At the transition-state theory on HSE06-D3(BJ)//r²SCAN+rVV10 level, bis(ethylcyclopentadienyl)ruthenium adsorbed on a full inhibitor layer of acetic acid (bound by AcOH + OH* → C2H3O2* + H2O; 4.1 per nm²) on a-MoO3 with 4.1 OH/nm² (Mo native oxide model) (in-plane cell area 1.46 nm², pressure of the gas 10 Pa) (remark: not checked against measurements; a structure isn't fully relaxed; its electronic state is in doubt; one patch of a glass that a learned potential made; the reference layer relaxed to a lower form; with estimated vibrations) shows a log10 of the equilibrium fractional coverage by the intact molecule, ignoring reactions (250 °C) of -8.0. According to transition-state theory on optB88-vdW//r²SCAN+rVV10, H2 adsorbed on amorphous HfO2 carrying chemisorbed O-Co(C5H5)* (from CoCp2 + O-H*, CpH eliminated), 6.7 OH per nm² (in-plane cell area 1.19 nm², pressure of the gas 10 Pa) (remark: not checked against measurements; one patch of a glass that a learned potential made; the precursor's own reaction is doubtful; the reference surface relaxed to a lower form) has a log10 of the equilibrium fractional coverage by the intact molecule, ignoring reactions (250 °C) of -7.3. According to transition-state theory on r²SCAN+rVV10, MoOF4 adsorbed on a full inhibitor layer of aniline (bound by aniline → C6H6N* + ½ H2; 2.7 per nm²) on bare (110) face of tungsten (in-plane cell area 1.48 nm², pressure of the gas 10 Pa) (remark: not checked against measurements; the inhibitors move aside, over an unknown barrier; with estimated vibrations) has a log10 of the equilibrium fractional coverage by the intact molecule, ignoring reactions (400 °C) of 0.0. According to transition-state theory on optB88-vdW//r²SCAN+rVV10, H2 adsorbed on β-Si3N4(0001) with 6.0 OH and 6.0 NH per nm², carrying the product of O-H* + Mo(MeCp)(CO)2(NO) → O-Mo(CO)2(NO)* + MeCpH (1.50 nm² cell, gas at 10 Pa) (remark: not checked against measurements; the precursor's own reaction is doubtful; the slab has a lower form) has a log10 of the equilibrium fractional coverage by the intact molecule, ignoring reactions (250 °C) of -9.2. At the transition-state theory on HSE06-D3(BJ)//r²SCAN+rVV10 level, (1,3-cyclohexadiene)(methylcyclopentadienyl)iridium adsorbed on a full inhibitor layer of (dimethylamino)trimethylsilane (bound by SiMe3(NMe2) + H* → SiC3H9* + C2H7N; 0.7 per nm²) on methylated amorphous SiO2 (a model of SiOCH), with 2.8 Si-CH3 and 1.4 OH per nm² (1.45 nm² cell, gas at 10 Pa) (remark: not checked against measurements; one patch of a glass that a learned potential made; the slab may have a lower form; with estimated vibrations) shows a log10 of the equilibrium fractional coverage by the intact molecule, ignoring reactions (250 °C) of -7.7. At the transition-state theory on optB88-vdW//r²SCAN+rVV10 level, Mo(CO)6 adsorbed on a full inhibitor layer of HCOOH (bound by HCOOH → CHO2* + ½ H2; 7.2 per nm²), less one molecule per cell, on bare Mo(110) (1.54 nm² cell, gas at 10 Pa) (remark: not checked against measurements; with estimated vibrations) shows a log10 of the equilibrium fractional coverage by the intact molecule, ignoring reactions (250 °C) of -6.7. At the transition-state theory on rev-vdW-DF2//r²SCAN+rVV10 level, ZrCl4 adsorbed on a full inhibitor layer of aniline (bound by aniline → C6H6N* + ½ H2; 4.5 per nm²) on bare TiN(100) (1.78 nm² cell, gas at 10 Pa) (remark: not checked against measurements; with estimated vibrations) shows a log10 of the equilibrium fractional coverage by the intact molecule, ignoring reactions (250 °C) of -12.0. At the transition-state theory on rev-vdW-DF2//r²SCAN+rVV10 level, MoCl5 adsorbed on a full inhibitor layer of (dimethylamino)trimethylsilane (bound by SiMe3(NMe2) → SiC5H14N* + ½ H2; 2.2 per nm²), less one molecule per cell, on bare (10-10) face of ruthenium (in-plane cell area 0.92 nm², pressure of the gas 10 Pa) (remark: not checked against measurements; its electronic state is in doubt; r2SCAN+rVV10's magnetism here may be an artefact; the inhibitors move aside, over an unknown barrier; with estimated vibrations) shows a log10 of the equilibrium fractional coverage by the intact molecule, ignoring reactions (400 °C) of 0.0. At the transition-state theory on optB88-vdW//r²SCAN+rVV10 level, tricarbonyl(1,3-cyclohexadiene)ruthenium adsorbed on a full inhibitor layer of acetic acid (bound by AcOH → C2H3O2* + ½ H2; 6.7 per nm²), less one molecule per cell, on bare (111) face of copper (in-plane cell area 1.48 nm², pressure of the gas 10 Pa) (remark: not checked against measurements; with estimated vibrations) shows a log10 of the equilibrium fractional coverage by the intact molecule, ignoring reactions (250 °C) of -7.3. According to transition-state theory on rev-vdW-DF2//r²SCAN+rVV10, tetrakis(dimethylamido)molybdenum adsorbed on amorphous WO3 with 4.1 OH per nm² (a model of tungsten's native oxide) (1.46 nm² cell, gas at 10 Pa) (remark: not checked against measurements; one patch of a glass that a learned potential made) has a log10 of the equilibrium fractional coverage by the intact molecule, ignoring reactions (250 °C) of -1.2. At the transition-state theory on rev-vdW-DF2//r²SCAN+rVV10 level, MoO2Cl2 adsorbed on Co(0001) with 1 ML of H in fcc hollow sites (in-plane cell area 0.84 nm², pressure of the gas 10 Pa) (remark: not checked against measurements; another reaction may be faster) shows a log10 of the equilibrium fractional coverage by the intact molecule, ignoring reactions (250 °C) of -9.4. At the transition-state theory on optB88-vdW//r²SCAN+rVV10 level, H2 adsorbed on disordered RuO2 layer on Ru(0001), with 3.8 OH per nm² (a model of ruthenium's native oxide), carrying the product of O-H* + MoOCl4 → O-MoOCl3* + HCl (1.57 nm² cell, gas at 10 Pa) (remark: not checked against measurements; its electronic state is in doubt; one patch of a glass that a learned potential made) shows a log10 of the equilibrium fractional coverage by the intact molecule, ignoring reactions (250 °C) of -8.5.